{"formula": "Mn2InB2", "sg": "Cmmm", "case": "+1.8% shear strain between [001] and [100]", "xc": "PBEsol", "theoretical VBM–CBM gap [eV]": 0.0}
{"formula": "rock-salt titanium(III) nitride", "sg": "Fm-3m, no. 225", "xc": "r2SCAN", "remark": "without LO-TO splitting", "highest Γ-point phonon frequency [cm⁻¹]": 525}
{"formula": "Zn2SeTe", "sg": "P3m1", "xc": "Stillinger-Weber (force field)", "volume [Å³ per atom]": 26}
{"formula": "Zn2GeSiN4", "sg": "Pc", "case": "+1% biaxial strain in the (100) plane, other dimensions held", "xc": "PBE", "conduction-band effective mass [m_e]": 0.24}